DFT results

compound; symmetry; system; functional; remark; result; experiment
LaTa2Fe3; P4/mmm, no. 123; (110) surface, slab thickness = 8.6 Å; HSE06; doubtful; E_vac − EF 3.54 eV; -
zinc(II) oxide; R3m, no. 160; neutral V_O defect (site 1 of 3), periodic cell with 24 atoms; r²SCAN+D3(BJ); -; "theoretical largest spacing between adjacent energy levels near the Fermi level 1.873 eV; theoretical HOMO-LUMO gap 1.873 eV"; undoped ZnO (phase not stated): band gap 3.37 eV (direct, bulk, approximate)
Hf5RuRh4; P4/mmm, no. 123; -; PBEsol; -; heat of formation -0.81 eV atom⁻¹; -
Mg2Al2Se5; P-3m1, no. 164; freestanding sheet, layer count 1; PBEsol; -; electron affinity 3.38 eV; -